DFT results

At the LAK on r²SCAN geometries level, an O atom (bonded to 3 In; 3.42 Å from the defect) at an O vacancy holding one H (charge -1; as H on metal; the missing O was bonded to 2 In and 1 Ga; nearest metals Ga at 1.9 Å, In at 2.2 Å, In at 2.3 Å, In at 3.0 Å and In at 3.6 Å) in a-InGaO (In:Ga = 2:1) (remark: such values missed their lab check; a learned potential made the glass; it may ionize in a larger cell; metals trap two of the electrons, and in HSE06 such forms are almost never as stable as charge +1; includes a lasting rearrangement of the glass) shows a C_Q (e²qQ/h) of ¹⁷O of 5.21 MHz. At the LAK on r²SCAN geometries level, an O atom (bonded to 4 In at 2.19 to 2.24 Å) in amorphous In-Ga-Zn oxide (In:Ga:Zn = 3:2:1) (defect-free, quenched sample 7) (remark: such values missed their lab check; a learned potential made the glass) shows a C_Q (e²qQ/h) of ¹⁷O of 2.31 MHz. According to LAK on r²SCAN geometries, an O atom (bonded to 3 In; 3.38 Å from the defect) at an O vacancy with one H 3.8 Å away (charge -1; as H on metal; the missing O was bonded to 1 Ga and 2 Zn; the metals nearest to the vacant site are In at 1.6 Å, In at 1.8 Å, Zn at 1.9 Å, Zn at 3.5 Å and In at 3.6 Å) in amorphous In-Ga-Zn oxide (In:Ga:Zn = 5:1:3) (remark: such values missed their lab check; a learned potential made the glass; it may ionize in a larger cell; metals trap two of the electrons, and in HSE06 such forms are almost never as stable as charge +1) has a C_Q (e²qQ/h) of ¹⁷O of 3.80 MHz. According to r²SCAN with semicore states, an O atom (bonded to 4 Zn at 1.94 to 2.02 Å) in In-Ga-Zn oxide (amorphous, 2:1:2 metal atomic ratio) (defect-free, quenched sample 5) (remark: such values missed their lab check; a learned potential made the glass) has a C_Q (e²qQ/h) of ¹⁷O of -1.97 MHz. According to HSE06 on r²SCAN geometries, an O atom (bonded to 1 In and 3 Zn; 2.68 Å from the defect) at an O vacancy holding one H (charge -1; as H on metal; the missing O was bonded to 1 In and 3 Zn; nearest metals Zn at 1.6 Å, Zn at 1.9 Å, In at 2.1 Å, Zn at 2.5 Å and Zn at 3.1 Å) in amorphous In-Zn oxide (In:Zn = 1:5) (remark: such values missed their lab check; a learned potential made the glass; it may ionize in a larger cell; metals trap two of the electrons, and in HSE06 such forms are almost never as stable as charge +1) has a C_Q (e²qQ/h) of ¹⁷O of 2.17 MHz. According to LAK on r²SCAN geometries, an O atom (bonded to 1 Ga and 2 Zn at 1.78 to 1.96 Å) in a-GaZnO (Ga:Zn = 1:2) (defect-free, quenched sample 5) (remark: such values missed their lab check; a learned potential made the glass; the sign means little, as η is near 1) has a C_Q (e²qQ/h) of ¹⁷O of -4.20 MHz. According to DFT-r2SCAN, an O atom (bonded to 3 Ga and 1 Zn; 3.45 Å from the defect) at interstitial H (charge +1; as a hydroxyl; nearest metals Ga at 2.4 Å, Zn at 2.5 Å, Zn at 2.5 Å, Ga at 2.6 Å and Ga at 2.8 Å) in a-GaZnO (Ga:Zn = 5:1) (remark: such values missed their lab check; a learned potential made the glass) has a C_Q (e²qQ/h) of ¹⁷O of -2.83 MHz and an asymmetry parameter η of the electric field gradient tensor of 0.63. At the r²SCAN with semicore states level, an O atom (bonded to 3 In and 1 Zn at 2.05 to 2.30 Å) in a-InZnO (In:Zn = 5:1) (defect-free, quenched sample 7) (remark: such values missed their lab check; a learned potential made the glass) shows a C_Q (e²qQ/h) of ¹⁷O of -3.73 MHz. According to LAK on r²SCAN geometries, an O atom (bonded to 3 Ga; to 3 Ga and 1 Zn without the defect; 3.05 Å from the defect) at an O vacancy holding one H (charge -1; as H on metal; the missing O was bonded to 2 Ga and 1 Zn; nearest metals Ga at 1.7 Å, Zn at 2.0 Å, Ga at 2.5 Å, Zn at 3.0 Å and Ga at 3.1 Å) in amorphous Ga-Zn oxide (Ga:Zn = 2:1) (remark: such values missed their lab check; a learned potential made the glass; metals trap two of the electrons) has a C_Q (e²qQ/h) of ¹⁷O of 4.36 MHz. According to LAK on r²SCAN geometries, an O atom (bonded to 3 Ga; to 2 Ga without the defect; 2.45 Å from the defect) at interstitial H (charge -1; as H on metal; nearest metals Ga at 1.6 Å, Ga at 2.3 Å, Ga at 2.4 Å, Ga at 2.9 Å and In at 3.2 Å) in a-InGaO (In:Ga = 1:5) (remark: such values missed their lab check; a learned potential made the glass; usually not the lowest form at this charge) has a C_Q (e²qQ/h) of ¹⁷O of 5.78 MHz. According to r²SCAN with semicore states, an O atom (bonded to 3 In and 2 Zn at 1.98 to 2.53 Å) in a-InZnO (In:Zn = 2:1) (defect-free, quenched sample 6) (remark: such values missed their lab check; a learned potential made the glass) has a C_Q (e²qQ/h) of ¹⁷O of -2.07 MHz. According to DFT-r2SCAN, an O atom (bonded to 1 In, 1 Ga and 1 Zn; 3.34 Å from the defect) at interstitial H (charge -1; as a hydroxyl; nearest metals Zn at 2.4 Å, Zn at 2.4 Å, Ga at 2.6 Å, In at 2.7 Å and Ga at 3.0 Å) in In-Ga-Zn oxide (amorphous, 1:3:6 metal atomic ratio) (remark: such values missed their lab check; a learned potential made the glass; metals trap two of the electrons, and in HSE06 such forms are almost never as stable as charge +1; includes a lasting rearrangement of the glass) has a C_Q (e²qQ/h) of ¹⁷O of 4.54 MHz and an asymmetry parameter η of the electric field gradient tensor of 0.83.